First-principles data

Within AM05, Al2Ru (space group I4/mmm, tetragonal) ([110] axis strained uniaxially by -1%) is found to have a strain energy of 1.373 meV per atom and a uniaxial stress σ (positive in tension) of -3.163 GPa.
HfSe8Zr3 (space group P-4m2, tetragonal) was studied in PBEsol, where its formation energy per atom equals -1.08 eV atom⁻¹.
BaO3Zr (space group R-3, rhombohedral) (at the lattice parameters of SrZrO3) was studied in HSE06, where its calculated band gap E_g equals 6.00 eV. Measurements on unstrained BaO3Zr (cubic perovskite, Pm-3m) find a band gap of 5.3 eV.
Pt2Se10Sn2Ta (space group P-3m1, trigonal) ([1-100] axis strained uniaxially by +1.6%) was studied in r2SCAN+D3(BJ), where its N(E) within ~0.4 eV of E_F equals 0.204 states/eV per atom, its strain energy equals 2.184 meV per atom and its uniaxial stress σ (positive in tension) equals 1.820 GPa.
Within r²SCAN, a sheet of Ge2SeTe (+1.5% biaxial strain in its plane) (remark: doubtful: it relaxed to a cell whose proportions differ from the given one's by over 8%) is found to have an ionization energy of 4.75 eV.
Within HSE03, LuPd4 (space group I4/m, tetragonal) is found to have a N(E) within ~0.2 eV of E_F of 0.310 states/eV per atom.
Ag2CoSc3 (space group Cmmm, orthorhombic) was studied in HSE06, where its calculated band gap E_g equals 0.00 eV.
CuAu-ordered AsGa2P was studied in PBEsol (remark: doubtful: the k-mesh, or the interpolation on it, may be too coarse), where its static relative permittivity equals 14.3.
Ag4Sc5Zn (space group P4/mmm, tetragonal) (-4.5% uniaxial deformation along [110], cell otherwise fixed) was studied in PBEsol, where its calculated band gap E_g equals 0.00 eV.
PbVO3 (space group P4/mmm) was studied in OFR2, where its formation energy per atom equals -2.02 eV atom⁻¹.
Na4UO5 (space group I4/m) (+1.5% uniaxial strain along [001]) was studied in r2SCAN0, where its calculated band gap E_g equals 5.06 eV.
S4TaV (space group C2/m, monoclinic) was studied in r2SCAN+D3(BJ), where its formation energy per atom equals -1.21 eV atom⁻¹.